Simulation summary

| Crystal | System | Theory | Remark | Stable defect charge from VBM to CBM of amorphous InGa3Zn2O8 [e] |
|---|---|---|---|---|
| tin on the gallium site near the interface of a-Al2O3 on a-InGa3Zn2O8 | depth in a-InGa3Zn2O8 = 2.2 Å, relative to interface 1 | HISS | one site in one model; shallow levels aren't counted | 1 |
| tin on the gallium site near the interface of a-HfO2 on a-InGa3Zn2O8 | depth in a-InGa3Zn2O8 = 2.6 Å, relative to interface 1 | HISS | one site in one model; shallow levels aren't counted | 1 |